| compound | system | theory | remark | result |
|---|---|---|---|---|
| ML GeSe (structure type: SnS) | uniform polarization reversal at fixed lattice, s is the path length over all atoms | r2SCAN+rVV10 | not checked against measurements; the gap closes away from the polar form, so it's sensitive to the k-mesh | energy relative to the start at s = 0.16 Å 41.5 meV per 4-atom cell; energy relative to the start at s = 0.37 Å 244.2 meV per 4-atom cell; energy relative to the start at s = 0.6 Å 391.9 meV per 4-atom cell; energy relative to the start at s = 0.91 Å 247.1 meV per 4-atom cell; energy relative to the start at s = 1.12 Å 221.8 meV per 4-atom cell |
| bare tungsten(110) | bis(cyclopentadienyl)dimethylhafnium adsorbed on a full inhibitor layer of 3-hexyne (bound by hexyne → C6H9* + ½ H2; 3.4 per nm²), 1.48 nm² of surface per supercell | r2SCAN+rVV10 | - | shortest distance from the molecule's H to an inhibitor's H 2.21 Å; height of the precursor's Hf above the undisturbed layer's top heavy atom 3.6 Å; net Bader charge of the adsorbed molecule -0.01 e |
| oxygen vacancy after addition of 2 H in the near-interface region of Al2O3 (amorphous) on In2O3(001) (bixbyite) | in bixbyite In2O3, 7.3 Å from interface 1 | HISS | one site in one model; shallow levels aren't counted; the passivant doesn't stay bonded at the defect | stable charge with the Fermi level at the VBM of bixbyite In2O3 4 e; stable charge with the Fermi level at the CBM of bixbyite In2O3 2 e |
| SiF2N(CH3)2(ads) → N(CH3)2(ads) + SiF2(ads) on mixed-terminated (Ni/Si) NiSi(111) | - | harmonic transition-state theory on rev-vdW-DF2 | this method missed its lab check on barriers | log10 of the forward rate constant in s⁻¹ (200 °C) 4.6; log10 of the forward rate constant in s⁻¹ (300 °C) 6.1; log10 of the forward rate constant in s⁻¹ (400 °C) 7.2; log10 of the backward rate constant in s⁻¹ (300 °C, per site at unit coverages) 6.1 |
| Si-H cleavage reaction between F⁻(aq) and the Si(GeH3)2(OH)-H cluster model of SiGe | with 3 extra explicit water molecules and 1 M etchant, via an associative route | LC-ωPBE-D3(BJ)/SMD//B3LYP-D4 | this method missed its lab check; rough, as its top isn't a saddle | Gibbs energy barrier at 25 °C (largest rise from the reactants or any minimum reached first) 99.2 kJ/mol; log10 of the Eyring rate per bond in s⁻¹ (25 °C, 1 mol/L of etchant) -4.6 |
| OH on an otherwise clean Pd(111) surface | undissociated, 0.95 molecules/nm² | r2SCAN+rVV10 | - | deformation energy of the surface 0.16 eV; deformation energy of the adsorbate 0.01 eV; interaction energy of the deformed adsorbate and surface -2.81 eV; nonlocal dispersion term of the adsorption energy -0.16 eV; zero-point energy change on adsorption 0.11 eV; highest harmonic wavenumber of the adsorbate 3786 cm-1 |
| CH3NH2* → CH3* + NH2* on Si-terminated C54-TiSi2(111) | - | harmonic transition-state theory on rev-vdW-DF2 | this method missed its lab check on barriers | log10 of the forward rate constant in s⁻¹ (200 °C) -4.8; log10 of the forward rate constant in s⁻¹ (300 °C) -1.5; log10 of the forward rate constant in s⁻¹ (400 °C) 0.7; log10 of the backward rate constant in s⁻¹ (300 °C, per site at unit coverages) -8.4; log10 of the reaction probability per collision from the gas (300 °C) -11.7 |
| NH3 on Ge(110) whose top Ge atoms each carry one H | undissociated, 0.74 molecules/nm² | r2SCAN+rVV10 | - | shortest nonbonded distance from adsorbate N to surface Ge 3.42 Å; largest change in N-H bond length on adsorption 0.001 Å |